First-principles data

- Ti<sub>2</sub>Ni<sub>2</sub>InBi (#122): DFT-PBEsol hole eff. mass (directional harmonic avg.) 0.906 m_0, G<sub>VRH</sub> 62.54 GPa, polycrystalline Young's modulus (Hill) 161.1 GPa, elastic stiffness c11 221.5 GPa, elastic stiffness c12 80.32 GPa, elastic stiffness c13 79.66 GPa